{"formula": "baddeleyite (zirconium dioxide)", "case": "Co_Zr center, charge -1, spin 2, about C1 symmetry, nucleus: O with 1 Co at 2.01 Å and 2 Zr at 2.03 to 2.04 Å, 2.01 Å from the atom with the most spin", "xc": "HSE06", "local p-channel spin population (PAW-sphere projection) [electrons]": 0.123}
{"formula": "monoclinic hafnia", "sg": "P21/c", "case": "C_O–Nb_Hf complex, charge 0, spin 1/2, on the O site with 4 Hf at a mean 2.20 Å, about C1 symmetry, nucleus: O with 3 Hf at 2.12 to 2.26 Å and 1 Nb at 2.30 Å, 2.61 Å from the atom with the most spin", "xc": "HSE06", "remark": "this charge is never the stable one", "local p-channel spin population (PAW-sphere projection) [electrons]": 0.022}
{"formula": "α-aluminum oxide", "sg": "R-3c", "case": "Ca_Al–Zr_Al complex, charge +2, spin 1, about C1 symmetry, nucleus: O with 4 Al at 1.87 to 2.19 Å and 1 O at 2.14 Å, with the most spin, mean of 2 alike", "xc": "HSE06", "local p-channel spin population (PAW-sphere projection) [electrons]": 0.422}
{"formula": "w-aluminum nitride", "case": "Mg_Al–V_Al complex, charge -1, spin 3/2, about Cs symmetry, nucleus: N with 2 Al at 1.83 Å and 1 Mg at 2.02 Å, with the most spin", "xc": "HSE06", "local p-channel spin population (PAW-sphere projection) [electrons]": 0.506}
{"formula": "anatase titanium dioxide", "case": "vanadium-for-Ti substitution, charge 0, spin 1/2, about Cs symmetry, nucleus: O with 1 V at 1.77 Å and 2 Ti at 2.05 to 2.07 Å, 1.77 Å from the atom with the most spin", "xc": "HSE06", "local p-channel spin population (PAW-sphere projection) [electrons]": -0.040}
{"formula": "α-quartz silica", "case": "Al_Si–S_O complex, charge 0, spin 1/2, about C1 symmetry, nucleus: O with 1 Si at 1.59 Å and 1 Al at 1.71 Å, 2.85 Å from the atom with the most spin", "xc": "HSE06", "local p-channel spin population (PAW-sphere projection) [electrons]": 0.036}
{"formula": "beta-silicon nitride", "case": "Tc_Si center, charge +1, spin 1, about Cs symmetry, nucleus: N with 2 Si at 1.76 Å and 1 Tc at 1.92 Å, 1.92 Å from the atom with the most spin", "xc": "HSE06", "local p-channel spin population (PAW-sphere projection) [electrons]": 0.076}
{"formula": "bixbyite yttria", "case": "Sc_Y center, charge +1, spin 1/2, on the Y site with 6 O at a mean 2.28 Å, about C1 symmetry, nucleus: O with 1 Sc at 2.29 Å and 3 Y at 2.34 to 2.64 Å, with the most spin", "xc": "HSE06", "local p-channel spin population (PAW-sphere projection) [electrons]": 0.629}
{"formula": "wurtzite gallium nitride", "case": "B_Ga–F_N complex, charge +1, spin 1/2, about C1 symmetry, nucleus: N with 4 Ga at 1.93 to 1.96 Å, 1.96 Å from the atom with the most spin", "xc": "HSE06", "remark": "this charge is never the stable one", "local p-channel spin population (PAW-sphere projection) [electrons]": 0.042}